First-principles data

r2SCAN+rVV10 predicts that HfO₂ in the tetragonal P42/nmc structure with Al replacing 3.12% of the cations and H replacing 1.56% of the anions (cell and ions relaxed to zero stress, single Hf₃₁AlO₆₃H SQS cell) (remark: the tetragonal cell is distorted, and is tetragonal only on average) has a H effective coordination number of 2.1 and a mean bond length around H of 2.064 Å. r2SCAN+rVV10 predicts that monoclinic (P21/c) HfO2 with Y on 3.12% of the cation sites and H on 1.56% of the anion sites (stress-free, one quasi-random Hf31YO63H cell) has a H effective coordination number of 2.9 and a mean bond length around H of 2.115 Å.